Calculated properties

A surface Si atom (bonded to 3 Si, and to N of the adsorbate; 0.3 Å below the adsorbate-free surface's top heavy atom; one of 2 alike) beside intact adsorbed Al(NMe2)3 on bare Si(100) in the p(2×2) buckled-dimer reconstruction (at a coverage of 0.85/nm²) was studied in r2SCAN ΔSCF on r2SCAN+rVV10 geometries (remark: its lab check passed, but had no case like this), where its Si 2p3/2 binding energy (referenced to the vacuum level of the adsorbate-free surface, calibrated to one measured line) equals 104.83 eV, its ΔBE(Si 2p3/2) vs. the substrate peak equals 0.59 eV, its initial-state term of ΔEB(Si 2p3/2) relative to the substrate line equals 0.47 eV and its Si 2p3/2 XPS shift due to final-state effects, measured from the substrate's own peak equals 0.12 eV.
A surface Si atom (bonded to 4 O, and to C of the adsorbate; 1.4 Å below the adsorbate-free surface's top heavy atom) beside intact adsorbed 1,3-dimethylimidazol-2-ylidene on a-SiO2 with OH coverage of 4.1 nm⁻² (at a coverage of 0.69/nm²) was studied in PBEsol ΔSCF on r2SCAN+rVV10 geometries (remark: its lab check passed, but had no case like this; one small patch, and a learned potential made the glass; the surface is metastable, as it has a lower form; at best metastable, as a reacted form is lower), where its Si 2p3/2 binding energy (referenced to the vacuum level of the adsorbate-free surface, calibrated to one measured line) equals 108.21 eV and its ΔBE(Si 2p3/2) vs. the substrate peak equals -0.38 eV.
Within PBEsol ΔSCF on r2SCAN+rVV10 geometries, a surface Si atom (bonded to 4 Ni and Si, and to Br of the adsorbate; 0.1 Å above the adsorbate-free surface's top heavy atom) beside reacted HBr (split into Br (on Si) and H (on Si)) on bare NiSi(010), in the setting Pnma, whose b is the shortest axis (coverage 0.89 per nm²) (remark: its lab check passed, but had no case like this; the thin slab distorts; the surface is metastable, as it has a lower form; other products may be lower) is found to have an EB(Si 2p3/2) (EF = 0, calibrated to one experimental line) of 99.93 eV and a ΔBE(Si 2p3/2) vs. the substrate peak of 0.17 eV.
A surface Si atom (bonded to 3 N, and to N of the adsorbate; 0.2 Å below the adsorbate-free surface's top heavy atom; one of 3 alike) beside intact adsorbed Hf(NMe2)4 on bare β-Si3N4(0001) (coverage 0.67 per nm²) was studied in PBEsol ΔSCF on r2SCAN+rVV10 geometries (remark: its lab check passed, but had no case like this; the surface is metastable, as it has a lower form; partly dissociated, with a bond stretched by over 18%), where its Si 2p3/2 binding energy (referenced to the vacuum level of the adsorbate-free surface, calibrated to one measured line) equals 106.97 eV and its ΔBE(Si 2p3/2) vs. the substrate peak equals 0.24 eV.
A surface Si atom (bonded to 3 Co and 2 Si, and to O of the adsorbate; 0.1 Å below the adsorbate-free surface's top heavy atom) beside intact adsorbed W(CO)6 on bare CoSi2(111), ending in a Si-Co-Si trilayer (coverage 0.91 per nm²) was studied in r2SCAN ΔSCF on r2SCAN+rVV10 geometries (remark: its lab check passed, but had no case like this; partly dissociated, with a bond stretched by over 18%; at best metastable, as a reacted form is lower), where its EB(Si 2p3/2) (EF = 0, calibrated to one experimental line) equals 99.64 eV, its ΔBE(Si 2p3/2) vs. the substrate peak equals 0.26 eV, its initial-state term of ΔEB(Si 2p3/2) relative to the substrate line equals 0.27 eV and its Si 2p3/2 XPS shift due to final-state effects, measured from the substrate's own peak equals -0.01 eV.